Computed values

Within GFN1-xTB (tight binding), Sn2PbSiGe4 in Pm is found to have a θD from elastic constants of 215.5 K.
Within PET-OMAD-S (machine-learned potential), ordered Cd2P3I0.5Cl0.5 in C2 is found to have a θD from elastic constants of 255.5 K.
manganese pyrovanadate (Mn2V2O7) in C2/m was studied in LDA, where its θD from elastic constants equals 495.7 K.
Within MACE-MPA-0 (machine-learned potential), Al2GaGdO6 in Cm is found to have a θD from elastic constants of 465.9 K.
Pt6SiGe2 in P-6 was studied in PET-OMAD-S (machine-learned potential), where its θD from elastic constants equals 196.9 K.
ordered GaP0.4As0.6 in Imm2 was studied in PET-OMAD-S+D3(BJ) (machine-learned potential), where its θD from elastic constants equals 343.4 K.
ordered Sn0.5Si0.5O2 in P2_1 was studied in MACE-MPA-0 (machine-learned potential), where its θD from elastic constants equals 367.2 K.
ordered ZnS0.25Se0.25Te0.5 in Pmm2 was studied in Stillinger-Weber (force field), where its θD from elastic constants equals 285.0 K.
zinc blende Si0.5Ge0.5 was studied in SevenNet-l3i5 (machine-learned potential), where its θD from elastic constants equals 383.1 K.
SnSi2Ge3 in P3m1 was studied in PBEsol, where its θD from elastic constants equals 353.0 K.
Sc3Al2N5 in Immm was studied in PET-OMat-S (machine-learned potential), where its θD from elastic constants equals 913.1 K.
SbTaO4 in Pc was studied in MACE-MPA-0 (machine-learned potential), where its θD from elastic constants equals 342.0 K.
Within PBEsol, AlNiRuTi in P4mm is found to have a θD from elastic constants of 508.9 K.
Within PBEsol, Ca3Cd2La3 in R-3m is found to have a θD from elastic constants of 152.7 K.
Within r²SCAN, ordered LiZnSb0.5P0.5 in P-4m2 is found to have a θD from elastic constants of 372.7 K.
Within PBEsol, L10 CuNi in P4/mmm is found to have a θD from elastic constants of 417.3 K.